When an O atom (bonded to 4 Zn at 1.90 to 2.01 Å) in amorphous ternary oxide containing gallium and zinc in a mole ratio of 1 to 1 (quenched, defect-free, sample ID 1) is calculated with r²SCAN (remark: such values missed their lab check; a learned potential made the glass), the ¹⁷O NMR quadrupolar coupling parameter C_Q is -1.43 MHz and the η (EFG) is 0.86. We ran ωB97X-D3(BJ) on the reactant-side complex (gas-phase protolysis, Zn(C2H5)2 + CH3OH → Zn(C2H5)(CH3O) + C2H6) (singlet state) and found that its distance between the H and C atoms that become bonded in the reaction is 3.10 Å and its bond order (Mayer) of the H–C bond formed on going from reactants to products is 0.00. We ran HSE06 (partly with r²SCAN force constants) + T-matrix and Boltzmann transport on Y_Sn in tetragonal rutile tin dioxide ([defect] = 1×10²⁰ cm⁻³, q = -1, ignoring scattering from mobile carriers) (remark: the same calculation in r2SCAN missed its lab check on dopants that give free carriers; the defect's scattering is probably a little low) and found that its mean phonon-defect scattering rate τ⁻¹ at 1.5 THz from the force-constant perturbation V_K alone is 0.55 ns⁻¹, its mean phonon-defect scattering rate τ⁻¹ at 2 THz from the force-constant perturbation V_K alone is 6.5 ns⁻¹, its mean phonon-defect scattering rate τ⁻¹ at 3 THz from the force-constant perturbation V_K alone is 43 ns⁻¹, its mean phonon-defect scattering rate τ⁻¹ at 4 THz from the force-constant perturbation V_K alone is 33 ns⁻¹, its mean phonon-defect scattering rate τ⁻¹ at 6 THz from the force-constant perturbation V_K alone is 49 ns⁻¹ and its mean phonon-defect scattering rate τ⁻¹ at 8 THz from the force-constant perturbation V_K alone is 68 ns⁻¹. When an ordered monolayer of the thiol C8H18S (R-SH → RS* + H*, R = octyl, H* on a surface anion) on bare α-Al2O3(0001) (3.41 molecules per nm², 2 per cell) is calculated with rev-vdW-DF2 (remark: this kind of calculation missed its lab check; such changes were mostly too negative), the WF shift vs. uncoated substrate (flat-band vacuum-level step) is 0.98 eV. We ran PBEsol on an individual aluminum atom adsorbed on Si(111) whose outermost atoms are each terminated by one chlorine atom (remark: the same calculation in r2SCAN+rVV10 missed its lab check on metal adatoms) and found that its adsorption energy referenced to the isolated gas-phase atom (negative if bound) is -1.981 eV. We ran harmonic transition-state theory on optB88-vdW//rev-vdW-DF2 on *Mo(OH) → *MoO + *H over Mo(321) (remark: the same calculation in rev-vdW-DF2 missed its lab check on barriers) and found that its log10 of the forward rate constant in s⁻¹ at 200 °C is 5.0, its log10 of the forward rate constant in s⁻¹ at 300 °C is 6.4, its log10 of the forward rate constant in s⁻¹ at 400 °C is 7.4 and its log10 of the reverse rate coefficient in s⁻¹ per surface site at 300 °C, for unit coverages of the reacting species is -4.7. When the reaction C6H6N* + H2O → aniline + OH* at a full inhibitor layer of aniline (bound by aniline → C6H6N* + ½ H2; 5.4 per nm²) on Cu (111), bare (in-plane cell area 1.48 nm², pressure of the gas 10 Pa) is calculated with transition-state theory on r²SCAN+rVV10 (remark: this method missed its lab check on layers' densities and losses; the reference surface relaxed to a lower form), the Arrhenius activation energy at 250 °C, relative to the adsorbed state is 0.23 eV, the log10 of the pre-exponential factor for the reaction from the adsorbed state in s⁻¹ at 250 °C is 12.7, the log10 k_fwd (k_fwd in s⁻¹, adsorbed reactant) at 250 °C is 10.5, the lg(k_rev/s⁻¹), T = 250 °C is 12.4 and the decadic logarithm of the reaction probability per incident molecule at 250 °C is -4.9. When a vacancy of Ga next to a vacancy of N in wurtzite GaN (space group P63mc) (charge +2, spin 1, about Cs symmetry, nucleus: Ga with 4 N at 1.93 to 1.94 Å, 1.93 Å from the atom with the most spin, mean of 2 alike) is calculated with DD-PBE0 on HSE06 geometries, the atomic spin population (Voronoi partitioning) is 0.001 electrons. When B_Ge in zinc-blende Ge0.5Si0.5 (ordered structure, -1 charge state, defect concentration 1×10²⁰ cm⁻³, electron-phonon scattering neglected) is calculated with r²SCAN + T-matrix and Boltzmann transport (remark: this method missed its lab check on dopants that give free carriers; the real, disordered material conducts heat much less well), the κ_ph at T = 200 K is 108 W m-1 K-1, the κ_ph at T = 400 K is 60.6 W m-1 K-1 and the κ_ph at T = 600 K is 43.1 W m-1 K-1. When bilayer 3R-MoS2 with stacking sequence AbA-BcB from bottom to top (at 4 GPa vertical pressure, sites listed from the bottom up, capitals for anions) is calculated with r²SCAN+rVV10 (remark: not checked against measurements), the valence-band maximum (VBM) at Γ vs. vacuum above the slab is -5.484 eV, the fraction of the VBM probability density in layer 1 from the bottom is 46 %, the fraction of the VBM probability density in layer 2 from the bottom is 55 %, the conduction band minimum at K relative to the top vacuum level is -4.527 eV, the contribution of layer 1 from the bottom to the conduction band minimum is 100 % and the contribution of layer 2 from the bottom to the conduction band minimum is 0.00 %. We ran r²SCAN ΔSCF on r²SCAN+rVV10 geometries on a C atom (bonded to 3 H and N; one of 2 alike) of intact adsorbed SiMe3(NMe2) on clean RuAl(110) surface (θ = 1.00 nm⁻²) (remark: its lab check passed, but had no case like this) and found that its E_B(C 1s) (E_F = 0, calibrated to one experimental line) is 285.70 eV. When a Zn atom (bonded to 4 O at 1.95 to 2.01 Å) in amorphous InGaZnO_x (In/Ga/Zn molar ratio 4/2/3) (quenched, defect-free, sample ID 4) is calculated with r²SCAN with semicore states (remark: such values missed their lab check; a learned potential made the glass; the sign means little, as η is near 1), the ⁶⁷Zn NQCC (C_Q) is -15.6 MHz.